Compound, Space group, Case, Method, Remark, Result
"loss of one H atom from adsorbed CH2CHCC to the surface, forming CHCHCC* and H*, on Al-terminated Al3Ta(110)", -, -, rev-vdW-DF2, not checked against measurements, reaction energy at infinite separation of the adsorbed species 0.49 eV
alpha-quartz SiO2, P3221, "C on O's site next to S on O's site, charge 0", r²SCAN, such values missed their lab check, "initial-state chemical shift of the oxygen 1s binding energy for one atom 3.5 Å from the centre of the defect, referenced to the perfect lattice 0.31 eV; initial-state chemical shift of the oxygen 1s binding energy for one atom 3.6 Å from the centre of the defect, referenced to the perfect lattice -0.10 eV; initial-state chemical shift of the oxygen 1s binding energy for one atom 3.9 Å from the centre of the defect, referenced to the perfect lattice 0.23 eV; initial-state chemical shift of the oxygen 1s binding energy for one atom 4.0 Å from the centre of the defect, referenced to the perfect lattice 0.36 eV; initial-state chemical shift of the oxygen 1s binding energy for one atom 4.1 Å from the centre of the defect, referenced to the perfect lattice 0.43 eV; initial-state chemical shift of the oxygen 1s binding energy for one atom 4.6 Å from the centre of the defect, referenced to the perfect lattice 0.45 eV"
baddeleyite (ZrO2), -, "Ni_i diffusion, path: the lowest for long-range travel within one plane, charge 0", HSE, not checked against measurements, "lowest principal value of the elastic dipole difference, saddle point minus orientation-averaged ground state (positive = expansive) 0.4 eV; middle principal value of the elastic dipole difference between the transition state and the orientational average of the ground state, positive for expansion 13.3 eV; maximum eigenvalue of the elastic dipole difference P_saddle − ⟨P_gs⟩, with ⟨ ⟩ the average over orientations (positive = expansive) 14.7 eV"
protonolysis reaction WF6 + HN(CH3)2 → W(N(CH3)2)F5 + HF in the gas phase, -, -, CCSD(T)//ωB97X-D3(BJ), "the same calculation in ωB97M-V missed its lab check on activation energies; its basis overbinds saddles with such heavy atoms, so the barrier is probably too low", activation enthalpy ΔH‡ at 298 K for the singlet pathway from isolated reactants 72.0 kJ/mol
"polar orthorhombic (Pca21) ZrO2 with Ce on 12.5% of the cation sites, with the dopants filling adjacent cation planes in turn, normal to the polar phase's b axis", -, "stress-free, Zr28Ce4O64 cell, lowest unconstrained path found for polarization reversal in 32 formula units", LDA, not checked against measurements, switching barrier E_b 8.8 meV per formula unit
CH3CHCH2* → CH3CCH2* + H* on the Mo/N-terminated β-Mo2N(001) surface, -, -, rev-vdW-DF2, not checked against measurements, reaction energy at infinite separation of the adsorbed species -0.13 eV
alpha-Al2O3, R-3c, "Si_Al center, charge 0, spin 1/2, about C3 symmetry, nucleus: Al with 6 O at 1.80 to 1.98 Å, 3.7 Å from the atom with the most spin, mean of 3 alike", HSE, this charge is never the stable one; the isotropic part lacks core polarization, a_iso(²⁷Al) 11.7 MHz; ²⁷Al anisotropic hyperfine constant b (A∥ = a + 2b) 0.88 MHz
gas-phase ligand exchange Cu(dmap)2 + SiH2Cl2 → Cu(dmap)Cl + SiH2ClOCH(CH2N(CH3)2)(CH3), -, dmap: 1-dimethylamino-2-propoxide, ωB97X-D3(BJ), -, "d(Cu-O) for the reacting bond of reactant 1 1.88 angstrom; Mayer bond order in reactant 1 of the Cu–O bond involved in the reaction 1.17; q(Cu) (Hirshfeld, reactant 1) 0.57 e; d(Si–Cl) of the reacting bond in the second reactant 2.04 angstrom; Mayer bond index for the Si-Cl bond that reacts in the second reactant 1.18; silicon partial charge in reactant 2 (Hirshfeld scheme) 0.35 e"
Si(100)-(2×1):H with one H on each dimer atom, -, "etch step (*Si)2(*SiH)SiH + H2O(g) → (*Si)2SiH(OH) + *SiH2 (H2O breaking the Si-Si dimer bond), 1.18 nm² slab cell", RPBE//r2SCAN+rVV10, not checked against measurements, "adsorption energy before reaction (negative if bound) 0.11 eV; reaction energy referenced to the separated reactants -0.24 eV; best-site reaction energy, ΔE_r, with the separated reactants as the zero of energy -0.30 eV"
Ge-Ge bond cleavage by NH3 in the germanium cluster model Ge(GeH3)(OH)2-GeH3 in water, -, "3 extra explicit H2O, [etchant] = 1 M, direct route, no adduct", PBE0-D3(BJ)/SMD//B3LYP-D4, this method missed its lab check; the change with temperature is unreliable; ωB97M-V's barriers for Ge and SiGe are far above those from measured etch rates, log10 of the pseudo-first-order Eyring rate constant per bond in s⁻¹ at 80 °C and 1 mol/L etchant -6.8
electron-induced dipolar dissociation of gaseous IrO2F into F⁻ and IrO2⁺, -, -, r2SCAN-D4//ωB97X-D3(BJ), not checked against measurements, thermochemical threshold at 0 K 11.53 eV
3C-SiC (space group F-43m) doped with 1.8×10²¹ cm⁻³ Te occupying 3.7% of the C sites, -, "periodic charge-neutral doping, pristine r2SCAN lattice constants, SOC not included", TASK on r2SCAN geometries, "not checked against measurements; its carriers just fill a band of the ordered array, and might be free in a random alloy", "doping-induced valence band edge shift (aligned at the host cores) 0.202 eV; spectral weight retained by the valence band edge 70 %; proportion of the VBM wavefunction residing on Te 22 %; energy shift of the bottom of the conduction band on doping, with the cores of the host atoms lined up -0.447 eV; conduction-band-edge spectral weight after doping 91 %; atom-projected weight of Te at the conduction band edge E_C 4.8 %"
"loss of one H atom from adsorbed CH2NH to the surface, forming CHNH* and H*, on Si-terminated Mo5Si3(110)", -, -, harmonic transition-state theory on rev-vdW-DF2, this method missed its lab check on barriers, "log10 of the rate constant of the forward reaction in s⁻¹ at 200 °C 2.4; log10 of the rate constant of the forward reaction in s⁻¹ at 300 °C 4.3; log10 of the rate constant of the forward reaction in s⁻¹ at 400 °C 5.7; log10 of the reverse rate constant in s⁻¹ at 300 °C, per site at unit coverages 4.8; log10 of the reactive sticking coefficient at 300 °C 0.0"
clean Rh(111) surface, -, "N atom (in C6H14NSi; bonded to 2 C and Si) of reacted SiH3(NiPr2) (split into C6H14NSi (on Rh) and 3 × H (on Rh)), coverage = 1.01/nm2", r2SCAN ΔSCF on r2SCAN+rVV10 geometries, "its lab check passed, but had no case like this; other products may be lower", "binding energy of the N 1s photoemission line (zero at the Fermi level, calibrated using one measured line) 397.83 eV"
"In-Ga-Zn oxide (amorphous, 4:1:1 metal atomic ratio)", -, "O atom (bonded to 2 In and 2 Zn; 3.23 Å from the defect) at an O vacancy (charge 0; the missing O was bonded to 3 In and 1 Zn; nearest metals In at 1.7 Å, In at 2.1 Å, Zn at 2.3 Å, In at 2.4 Å and Zn at 3.3 Å)", r²SCAN, not checked against measurements; a learned potential made the glass; it may ionize in a larger cell; with the core hole its sign may differ, "ΔE_B(O 1s, initial state) with respect to the pristine-film O average -0.30 eV; O 1s binding energy shift in the initial-state approximation, relative to the same atom without the defect -0.12 eV"
"nickel-doped Hf0.5Zr0.5O2 in the polar Pca2_1 phase, Ni on 6.25% of cation sites with compensating V_O on 3.12% of O sites", -, "stress-free, one Hf15Zr15Ni2O62 SQS, homogeneous ferroelectric reversal along the tetragonal-mediated path", HSE06 on r2SCAN+rVV10 geometries, not checked against measurements; the tetragonal structure is distorted, switching barrier E_b 42.2 meV per formula unit